Computed values

Task: estimate the optB88-vdW//rev-vdW-DF2 result for HMe-amd adsorbed on Ni/Si-terminated NiSi(010) (axes b < a < c) (HMe-amd: N,N'-dimethylacetamidine) (remark: the same calculation in rev-vdW-DF2 missed its lab check on binding energies).
Answer: adsorption free energy in the harmonic approximation at 200 °C and 10 Pa -0.77 eV, adsorption free energy in the harmonic approximation at 300 °C and 10 Pa -0.45 eV and adsorption free energy in the harmonic approximation at 400 °C and 10 Pa -0.13 eV

Q: What does PBE0-D3(BJ)/SMD//B3LYP-D4 with no outer waters give for [Zr(C5H7O2)(OH)(H2O)4]^2+ + C5H8O2 <=> [Zr(C5H7O2)2(H2O)4]^2+ + H2O (aqueous) (ligand, in any protonation state: acetylacetonate) (remark: not checked against measurements, and ωB97M-V/SMD's mean absolute error on binding constants is 9.3 log units)?
A: The log10 equilibrium constant (25 °C) is 6.4.

Task: estimate the PBEsol on HSE06 geometries result for a regular C-C bond with added NH (charge 0; 0.1 Å into the 4H-SiC from the interface at the Si face (0001) of 4H-SiC; nearest its centre are N at 0.9 Å, C at 0.9 Å and H at 1.2 Å) in a stack of SiO2/4H-SiC (polar faces, model 4) (remark: atoms' shifts narrowly missed their lab check; one small model of the interface; a bond of the stack has broken; the named bond stays whole, and another breaks).
Answer: initial-state O 1s BE with the defect minus that without it, for one atom 2.7 Å from the defect center 0.12 eV, initial-state O 1s BE with the defect minus that without it, for one atom 3.0 Å from the defect center -0.10 eV, initial-state Si 2p BE with the defect minus that without it, for one atom 3.2 Å from the defect center -0.03 eV, initial-state O 1s BE with the defect minus that without it, for one atom 3.2 Å from the defect center 0.03 eV, initial-state Si 2p BE with the defect minus that without it, for one atom 3.3 Å from the defect center -0.03 eV and initial-state O 1s BE with the defect minus that without it, for one atom 3.4 Å from the defect center 0.03 eV

Task: estimate the PBEsol + Landauer transport result for the C-decorated Σ5 (310)[001] symmetric tilt grain boundary in bcc W (interstitial, 1.26 solute atoms per nm²) (remark: the same calculation in r2SCAN missed its lab check on pure metals' clean boundaries; may not be converged).
Answer: impurity-induced excess boundary resistance (resistance × area) 0.010 fΩ m², RA 1.04 fΩ m², electron reflection coefficient R (mean) 49.7 % and areal Landauer conductance 0.4783 ×10¹⁵ S/m²

Task: estimate the HSE06 on r2SCAN geometries result for an O atom (bonded to 3 In and 1 Zn; to 2 In and 1 Zn without the defect; 2.72 Å from the defect) at an O vacancy (charge +2; the missing O was bonded to 3 In; nearest metals In at 2.3 Å, In at 2.4 Å, In at 2.5 Å, Zn at 3.2 Å and In at 3.4 Å) in In-Ga-Zn oxide (amorphous, 2:1:2 metal atomic ratio) (remark: such values missed their lab check; a learned potential made the glass; includes a lasting rearrangement of the glass).
Answer: ¹⁷O quadrupole coupling C_Q (eQV_zz/h) 3.24 MHz

Task: estimate the PBEsol result for the band of the Si-H stretch of SiH bonded to three Rh (one mode per cell) at the reacting site after the step SiH2Cl* → SiH2* + Cl* (earlier: SiH2Cl2 dissociates at its bond to Cl) on clean Rh(111) (1.0 nm² cell) (remark: not checked against measurements; the product may have lower forms).
Answer: infrared intensity per cell for polarization perpendicular to the surface 25 km/mol

Task: estimate the HSE06 result for an intact Si–N bond near the interface between Si3N4 and Si(001) (1.7 Å into the amorphous Si3N4 from interface 2, total charge 0, reaction: among the atoms of Si-N + H2, a step that breaks H-H and forms Si-H and N-H) (remark: one path at one site in one model; not checked against measurements).
Answer: initial-state energy relative to the isolated neutral site and gas-phase H2 0.83 eV and final-state energy, E_FS, with the bare neutral site and H2 in the gas phase as the energy zero 2.10 eV

Q: What does HSE06 ΔSCF give for an O atom (bonded to 3 Al at 1.79 to 1.86 Å; 1.2 Å into the amorphous Al2O3 from the interface) in a stack of a-Al2O3/a-InGa3Zn2O8 stack (remark: atoms' shifts narrowly missed their lab check; one small model of the interface)?
A: The O 1s XPS peak shift towards higher binding energy from the average position inside the amorphous Al2O3 is 0.34 eV.

Q: What does LAK on r2SCAN geometries give for an O atom (bonded to 2 In and 1 Ga at 1.88 to 2.09 Å) in a-In-Ga-O (cation ratio In:Ga = 1:5) (defect-free, quenched sample 3) (remark: such values missed their lab check; a learned potential made the glass)?
A: The ¹⁷O quadrupole coupling C_Q (eQV_zz/h) is 5.66 MHz.

Task: estimate the rev-vdW-DF2//r2SCAN+rVV10 result for the etch step (*Sb)2(*SbBr)GaBr → the surface without it + GaBr(g) (GaBr leaving; once the site has reacted with 1 Br2) on pristine GaSb(110) surface (1.58 nm² cell) (remark: not checked against measurements).
Answer: net reaction energy after product desorption 1.43 eV and product desorption energy 0.83 eV

Task: estimate the LAK on r2SCAN geometries result for an O atom (bonded to 2 In and 1 Ga; 3.38 Å from the defect) at an O vacancy (charge +2; the missing O was bonded to 3 In and 1 Ga; nearest metals In at 2.4 Å, In at 2.4 Å, In at 2.5 Å, Ga at 2.6 Å and Ga at 2.6 Å) in amorphous In-Ga-Zn oxide (In:Ga:Zn = 2:3:1) (remark: such values missed their lab check; a learned potential made the glass; includes a lasting rearrangement of the glass).
Answer: ¹⁷O quadrupole coupling C_Q (eQV_zz/h) 5.21 MHz

Q: What does rev-vdW-DF2 give for Hf(NH2)CpCl3 adsorbed on Hf/N-terminated HfN(100)?
A: The net Bader charge of the adsorbate is -1.03 e, the adsorbate-induced work function change, one adsorbate per 1.54 nm² is -0.03 eV and the top harmonic vibrational frequency of the adsorbed species is 3365 cm⁻¹.

Task: estimate the ωB97M-V/SMD//B3LYP-D4 result for the second transition structure in the aqueous cleavage of the Al-O bond of AlCl2(H2O)-OAl(OH)2(H2O) (a cluster model of Al2O3) by H2O2 whose O-O bond stays intact (3 further explicit waters, etchant at 1 mol/L, a path on which the metal first binds the new group; at this point: Al-O breaks).
Answer: Wiberg index of the scissile Al–O bond to the leaving group 0.13, IAO atomic charge at the Al centre 1.21 e and partial charge on the leaving oxygen from intrinsic atomic orbital analysis -0.88 e

Task: estimate the PBEsol on HSE06 geometries result for a defect pair of substitutional magnesium on the zirconium site and substitutional nitrogen on the oxygen site (MgZr–NO) in m-zirconia (charge 0, spin 1/2, on the O site with 3 Zr at a mean 2.09 Å, about C1 symmetry, nucleus: Zr with 7 O at 2.06 to 2.28 Å, 3.02 Å from the atom with the most spin) (remark: the isotropic part lacks core polarization).
Answer: ⁹¹Zr anisotropic hyperfine coupling constant b (A∥ = a + 2b) -3.13 MHz

Task: estimate the r2SCAN+rVV10//rev-vdW-DF2 result for the reaction Ir(C2H4)2(Cp)* → Ir(C2H4)2* + (Cp)* on Ir(211) precovered with 1.6 (Cp) per nm² (1.82 nm² cell) (remark: the same calculation in rev-vdW-DF2 missed its lab check on clean surfaces' barriers; the barrier may be too high, as the path starts above the reactants' lowest state; the saddle has no imaginary mode on a rigid slab).
Answer: saddle-point energy with respect to the gaseous reactant -3.34 eV and difference in gas-referenced transition-state energy between the covered and clean surfaces (covered − clean) 2.28 eV

Task: estimate the r2SCAN result for a defect pair of an oxygen vacancy defect and the hydrogen interstitial (Vac_O–H_i) in monoclinic hafnium oxide (space group P2_1/c) (on the O site with 3 Hf neighbours at a mean 2.08 Å, net spin 1 μB at charge +2 and 0 μB at charge +1, in a metastable form at charge +1) (remark: one charge is never the lowest (negative U); the pair isn't bound at some charges; the host also self-traps holes; such values missed their lab check).
Answer: full width at half maximum of the emission band at 0 K for hole capture at charge +1 0.48 eV

Q: What does rev-vdW-DF2 on r2SCAN+rVV10 geometries give for one Ar atom in amorphous phase of LaAlO3 (remark: not checked against measurements; a learned potential made the glass; in some cells counted from a lower form of the glass, or a structure isn't fully relaxed)?
A: The solution energy at the most stable site (relative to the free gas, negative if bound, median of 5 cells) is 0.92 eV.

Q: What does ωB97M-V/SMD//B3LYP-D4 give for the aqueous cleavage of the Si-O bond of Si(OH)3-OHf(OH)3 (a cluster model of a silicate of Hf) by water (helped by H3PO4) (3 further explicit waters, etchant at 1 mol/L, an alternative to the lowest path found, associative path) (remark: this method missed its lab check; the metal has fewer neighbors than in many solids, so may react far more easily than its film; the metal may hold too few waters; forms with a further bridge, which can be much lower, were left out)?
A: The Gibbs energy of activation at 25 °C taken as the largest increase from the reactants or any preceding minimum is 86.6 kJ/mol.

Task: estimate the HSE06 result for N on O's site in amorphous In-Ga-Zn oxide (In:Ga:Zn = 4:1:1) (at an O site originally bonded to In at 2.04 Å, In at 2.09 Å, In at 2.12 Å) (remark: a learned potential made the glass; not checked against measurements, and a related check on crystals missed; the RPA puts such levels lower in energy; one site in one model).
Answer: transition level ε(−1/+1) measured down from the CBM 0.16 eV

Q: What does ωB97X-D3(BJ) give for gaseous Hf(CH3O)(CH3)3?
A: The net dipole moment is 1.55 D.

Q: What does r2SCAN+rVV10 give for the etch step SOCl2(g) → Cl (on 1 Cu) + SOCl (on 3 Cu), with the surface's Cu-Cu and Cu-Cu formed, and Cu-Cu, Cu-Cu, Cu-Cu and Cu-Cu parted (SOCl2 breaking its S-Cl bond) on clean Cu2O(111) (1.24 nm² cell) (remark: not checked against measurements; the surface is metastable, as it has a lower form)?
A: The relative energy of the product (separated reactants = 0) is -2.46 eV.

Task: estimate the ωB97X-D3(BJ) result for gaseous Mn(OH)(acac)⁺ (quintet, cation of: (acetylacetonato)(hydroxo)manganese).
Answer: zero-point vibrational energy (ZPVE) 3.444 eV

Q: What does HSE06 give for H at an interstitial site in amorphous In-Si oxide (In:Si = 5:1 at. ratio) (155-atom sample no. 4, Fermi level at the conduction band minimum, against ½H2) (remark: a learned potential made the glass; not checked against measurements)?
A: The site-minimum formation energy, charge +1 is -1.28 eV and the ΔE_f(q = -1) at the lowest-energy site, with q = -1 limited to the hydride is 0.82 eV.

Task: estimate the HSE06 on r2SCAN geometries result for a Ga atom (neighbours O at 1.82, 1.85, 1.88 and 1.88 Å; nearest metal Ga at 2.90 Å; 3.18 Å from the defect) at an O vacancy with one H 2.5 Å away (charge 0; as H on metal; the missing O was bonded to 3 Ga; the metals nearest to the vacant site are Ga at 1.8 Å, Ga at 1.8 Å, Ga at 2.5 Å, Ga at 3.1 Å and Ga at 3.4 Å) in Ga2O3 (amorphous) (remark: a learned potential made the glass; this form is never the stable one in HSE06).
Answer: s contribution to the local spin moment in the PAW sphere 0.004 electrons, p-orbital spin population in the atom's PAW sphere 0.005 electrons and n_d↑ − n_d↓ in the atom's PAW sphere 0.001 electrons

Q: What does rev-vdW-DF2 give for the reaction Co(tmeda)Cl2* → Co(CH3N(CH3)CH2CHN(CH3)CH3)Cl2* + H* on Si-terminated CoSi2(111) (tmeda: tetramethylethylenediamine) (remark: this method missed its lab check; the barrier may be far too high, as the path may not begin at the reactant's lowest pose; only an estimate, as no saddle converged)?
A: The forward barrier E_a,fwd, referenced to the adsorbed reactant is 0.76 eV and the saddle-point energy with respect to the gaseous reactant is -1.59 eV.

Task: estimate the r2SCAN molecular dynamics result for one impact of a neutral 50 eV Ar atom on clean Si0.5Ge0.5(100) p(2x2) slab with tilted dimers (incident along the normal, aimed at a point 0.1 Å from the middle of the widest gap between the top atoms, on a line that passes 0.51 Å from Ge 2.9 Å below the top and 1.52 Å from Ge 4.3 Å below the top, slab at 0 K) (remark: not checked against measurements; the slab is thin for this impact; one trajectory, not a mean).
Answer: outgoing kinetic energy of the scattered argon projectile 9.37 eV, Ar energy retention on reflection 18.7 %, polar exit angle θ_f of scattered Ar, measured from the normal 17 ° and scattering angle of reflected Ar relative to the incident direction 163 °

Q: What does r2SCAN give for an O atom (bonded to 1 In, 1 Ga and 1 Zn; to 2 In, 1 Ga and 1 Zn without the defect; 1.78 Å from the defect) at interstitial H (charge -1; as a hydroxyl; nearest metals Zn at 2.5 Å, Zn at 2.6 Å, In at 2.7 Å, In at 2.8 Å and In at 3.1 Å) in In-Ga-Zn oxide (amorphous, 1:3:6 metal atomic ratio) (remark: not checked against measurements; a learned potential made the glass; metals trap two of the electrons, and in HSE06 such forms are almost never as stable as charge +1; without the cell's charged background, about 0.2 eV higher per unit of positive charge; with the core hole its sign may differ)?
A: The initial-state O 1s core-level shift (CLS) from the mean O binding energy in the defect-free film is -0.03 eV and the initial-state ΔBE(O 1s) vs. the same atom without the defect is 0.01 eV.

Task: estimate the G0W0@ωB97X-D3(BJ)//ωB97X-D3(BJ) result for gaseous SiCpF (name: (cyclopentadienyl)fluorosilicon).
Answer: ionisation energy of occupied level 7, counted from the highest, degenerate levels grouped 17.5 eV, ionisation energy of occupied level 8, counted from the highest, degenerate levels grouped 17.9 eV and ionisation energy of occupied level 9, counted from the highest, degenerate levels grouped 18.4 eV

Q: What does harmonic transition-state theory on r2SCAN+rVV10//rev-vdW-DF2 give for the reaction HCHO* → HCO* + H* on Mo(110) precovered with 8.9 Cl per nm² (1.12 nm² cell) (remark: the same calculation in rev-vdW-DF2 missed its lab check on clean surfaces' barriers; the layer rearranges into a higher form than its reference, and a lower one may exist)?
A: The log10 of the forward rate constant in s⁻¹ at 200 °C is 7.9, the log10 of the forward rate constant in s⁻¹ at 300 °C is 8.8, the log10 of the forward rate constant in s⁻¹ at 400 °C is 9.5 and the log10(k_rev/s⁻¹) at 300 °C, per site at unit coverages is 6.1.

Task: estimate the PBE0-D3(BJ)//ωB97X-D3(BJ) result for the reaction of Pt(CH3)2(CO)2 with N2H4 to form Pt(NH2NH)(CH3)(CO)2 and CH4 in the gas phase (remark: the same calculation in ωB97M-V missed its lab check on transition metals' reaction enthalpies).
Answer: enthalpy change from reactants to products at 298 K -24.4 kJ/mol

Q: What does r2SCAN give for substitutional scandium on the silicon site (ScSi) in sinoite (disilicon dinitride oxide) (in its lowest form at each charge) (remark: not checked against measurements)?
A: The relaxation volume in charge state 0 is 13.1 Å^3.

Q: What does HSE06-D3(BJ)//r2SCAN+rVV10 give for the etch step (*Si)2SiBr2 + HBr(g) → (*Si)SiBr3 + *SiH (HBr breaking the Si-Si back bond; once the site has reacted with 1 Br2) on Si(100)-(2×1) surface with every surface dimer terminated by one Br per atom (1.18 nm² cell) (remark: not checked against measurements; includes the strain of a crowded layer; one ligand starts as a bridge to another atom)?
A: The pre-reaction adsorption energy, negative for a bound state is -0.24 eV.